Computed values

SnSi5N8 in Pm (sheared by +2.25% between the [010] and [001] axes) was studied in HSE, where its theoretical band-gap energy equals 4.64 eV.

Within GGA-PBEsol, CoNiAgAl3 in I4/mmm is found to have a theoretical band-gap energy of 0.00 eV.

Hf4Fe4Cu2Rh2AlIn3 in Fmm2 (-0.5% biaxial strain in the (001) plane) was studied in HSE12s, where its theoretical band-gap energy equals 0.00 eV.

Within r²SCAN, CaPdO3 in P6_3mc is found to have a theoretical band-gap energy of 1.85 eV.

IrSbTe in Pmn2_1 was studied in HSE, where its theoretical band-gap energy equals 0.42 eV.

Mo3VS8 in P-6m2 ((0001) biaxial strain, ε = +0.75%) was studied in PBEsol+DMFT, where its theoretical band-gap energy equals 0.00 eV.

C7H10N2O2 in P-1 (under 2 GPa) was studied in r2SCAN+D3(BJ), where its theoretical band-gap energy equals 4.65 eV.

Within GGA-PBEsol, Hf2VWC4 in C2/m is found to have a theoretical band-gap energy of 0.00 eV.

Within RS-DDH, TlInF6 in R-3 (cell parameters taken from TlGaF6) is found to have a theoretical band-gap energy of 6.50 eV.

Au4Zn4Ge in I4/mmm was studied in HSE, where its theoretical band-gap energy equals 0.00 eV.

InGa4PAs4 in R3m was studied in HSE, where its theoretical band-gap energy equals 0.93 eV.

Pb5SSe4 in C2/m ((001) biaxial strain, ε = -1%) was studied in MS0, where its theoretical band-gap energy equals 0.36 eV.

Ta4Pt5 in I4/mmm was studied in HSE, where its theoretical band-gap energy equals 0.00 eV.

Within DD-PBE0, tungsten bronze K2LaNb5O15 (-3.6% biaxial strain parallel to (001), zero out-of-plane strain) is found to have a theoretical band-gap energy of 3.57 eV.

Within LDA, MnFeGe in P63/mmc (at 9 GPa) is found to have a theoretical band-gap energy of 0.00 eV.

Within RS-DDH, Cd2Zn3Se5 in I-4m2 is found to have a theoretical band-gap energy of 1.89 eV.